{"compound": "a free-standing (010) film of 6 cation layers cut from antipolar orthorhombic (Pbca) ZrO2", "system": "indexed on a 10.1 × 5.3 × 5.1 Å cell, with 2 H2O taken up on each face per 51 Å² cell", "method": "LDA on r2SCAN+rVV10 geometries", "remark": "the same calculation in r2SCAN+rVV10 missed its lab check", "surface energy per unit area (mean of both faces, relative to the crystal and free H2O at 0 K) [J/m²]": 0.31, "reaction energy per H2O taken up by the bare film (negative if exothermic) [eV]": -2.375}
{"compound": "a free-standing (001) film of 8 cation layers cut from monoclinic (P21/c) HfO2", "system": "bare", "method": "r2SCAN on r2SCAN+rVV10 geometries", "remark": "not checked against measurements", "surface energy per unit area (mean of both faces) [J/m²]": 1.77, "ΔE_tot w.r.t. the bulk P21/c phase [meV per cation]": 364.7, "magnitude of the vacuum-level offset between the two faces [eV]": 0.01}
{"compound": "a free-standing (101) film of 5 cation layers cut from non-polar orthorhombic (Pbcn) Hf0.5Zr0.5O2", "system": "indexed on a 4.9 × 5.7 × 5.2 Å cell, Hf and Zr in alternate planes, bare", "method": "one-shot HSE06 on r2SCAN+rVV10 orbitals and geometries", "remark": "not checked against measurements; it may have no barrier to the lower form; only metastable", "surface energy per unit area (mean of both faces) [J/m²]": 1.59, "ΔE_tot w.r.t. the bulk P21/c phase [meV per cation]": 894.4}